Simulation summary

The reaction C2H5* + H* → C2H6(g) (recombinative desorption) at two bonded surface atoms (Ga-C2H5 and N-H) on otherwise bare GaN(11-20) (1.14 nm² surface cell) was studied in rev-vdW-DF2//r2SCAN+rVV10 (remark: r2SCAN+rVV10 missed its lab check on barriers), where its activation energy equals 2.02 eV and its Ea,rev (from adsorbed products) equals 1.49 eV.
The reaction N-H* + SiH3Cl → N-SiH2Cl* + H2 on amorphous Si3N4 with 4.3 NH2 and 4.3 NH per nm² (1.16 nm² cell) was studied in r2SCAN+rVV10 (remark: this method missed its lab check on barriers; its edge-sharing tetrahedra may be unusually reactive; one patch of a glass that a learned potential made; other bonds change too; the slab has a lower form), where its activation barrier relative to the adsorbed state equals 1.54 eV and its ETS − E(separated reactants) equals 0.69 eV.
Within ωB97M-V//r2SCAN+rVV10, the etch step (*O)2(*S)SiF + HF(g) → (*O)(*S)SiF2 + *OH (HF breaking the Si-O back bond; S in place of one of the site's O neighbours) on α-cristobalite SiO2(101) with 4.9 single silanols per nm² (1.63 nm² cell) (remark: r2SCAN+rVV10 missed its lab check on barriers) is found to have an Ea from the adsorbed state of 1.68 eV, a transition-state energy vs. reactants at infinite separation of 1.04 eV and a reverse activation energy of 0.94 eV.
Within r2SCAN+rVV10, the reaction SiH4(g) + Cl* → H* + SiH3Cl(g) (exchange with a surface group; the two bonds swap partners) at a surface Si atom on Cl/Si(001)-(2×1) with ε∥ = −3.0% (2.22 nm² surface cell) (remark: not checked against measurements) is found to have an Ea from the adsorbed state of 1.65 eV, a saddle-point energy relative to the separated reactants of 1.54 eV and an Ea,rev (from adsorbed products) of 1.27 eV.
The etch step *NH + HBr(g) → Br (on 1 Zr) + *NH-H (HBr splitting its H-Br bond; once the site has reacted with 1 HBr) on bare ZrN(100) (1.36 nm² cell) was studied in r2SCAN+rVV10 (remark: not checked against measurements; a barrierless path may exist), where its Ea from the adsorbed state equals 0.48 eV, its transition-state energy vs. reactants at infinite separation equals -0.36 eV and its reverse activation energy equals 2.03 eV.
The reaction SiH3(g) + Cl* → SiH3Cl(g) (abstraction by a radical) at a surface Ge atom next to Ge on Cl-covered Si(001)-2×1 (2.36 nm² surface cell) was studied in r2SCAN+rVV10 (remark: this method missed its lab check on barriers; a barrierless path may exist), where its Ea from the adsorbed state equals 0.00 eV, its saddle-point energy relative to the separated reactants equals -0.15 eV, its Ea,rev (from adsorbed products) equals 1.11 eV and its overall reaction barrier, maximum energy rise from any state to a subsequent state, including product desorption equals 0.25 eV.
Within HSE06-D3(BJ)//r2SCAN+rVV10, the ligand transfer O* + SiF4 → O-SiF3* + F*, which hands F to a top Mo atom (originally bonded to 6 O) on bare alpha-MoO3(010) (1.29 nm² surface cell) (remark: not checked against measurements; a lower path may exist; the slab may be too thin) is found to have an Ea from the adsorbed state of 1.41 eV, a transition-state energy vs. reactants at infinite separation of 1.16 eV, a reverse activation energy of 0.40 eV and a largest cumulative energy rise between any state and a later one on the reaction pathway of 1.41 eV.
Within rev-vdW-DF2 on r2SCAN+rVV10 geometries, the reaction Ti-O + H2 → Ti-H + H-O of one molecule with one Ti-O bond in amorphous phase of TiO2 (at the bond with the most stable TS found) (remark: barely checked against measurements; a learned potential made the glass; probably about 0.2 eV too low, to judge by coupled cluster on molecules; the search is unsure in glasses with a metal; reducing the cations instead may be far more favourable; the attacked bond doesn't fully break; includes the molecule's move from another atom, where it may react more easily) is found to have an energy barrier relative to the most stable pre-reaction complex at the bond of 0.43 eV.